| formula | symmetry | theory | result | measured |
|---|---|---|---|---|
| ScZr<sub>5</sub>Al<sub>2</sub> | #123 | r²SCAN | density 5.49 g/cm³; energy above competing phases 14 meV/atom; cohesive energy 5.24 eV/atom; states at Fermi level 0.89 per eV per atom | - |
| LuGa<sub>3</sub> | #221 | r²SCAN | density 8.84 g/cm³; energy above competing phases -25 meV/atom; cohesive energy 3.71 eV/atom; states at Fermi level 0.41 per eV per atom | - |
| BeGeN2 | Pna21 | r2SCAN+rVV10 | density 4.95 g/cm³; energy above competing phases -177 meV/atom; cohesive energy 5.19 eV/atom | - |
| Ta<sub>2</sub>SiC | #194 | r²SCAN | density 12.17 g/cm³; energy above competing phases 68 meV/atom; cohesive energy 7.62 eV/atom; states at Fermi level 0.28 per eV per atom | - |
| MgZr<sub>3</sub>N | #63 | r²SCAN | density 5.54 g/cm³; energy above competing phases 33 meV/atom; cohesive energy 5.52 eV/atom; states at Fermi level 0.47 per eV per atom | - |
| B2F4 | P21/c | r2SCAN+rVV10 | density 2.17 g/cm³; energy above competing phases 139 meV/atom; cohesive energy 5.19 eV/atom | density 1.92 g/cm³ (monoclinic, calculated from crystal structure) |
| NiAs-type magnesium sulphide | #194 | r²SCAN | density 2.65 g/cm³; cohesive energy 3.98 eV/atom | MgS (Fm-3m): density 2.68 g/cm³ (pycnometry), cohesive energy 185 kcal/mol (298 K) |
| Ta<sub>2</sub>V<sub>3</sub>Ge | #194 | r²SCAN | density 10.90 g/cm³; energy above competing phases 18 meV/atom; cohesive energy 5.92 eV/atom; states at Fermi level 1.14 per eV per atom | - |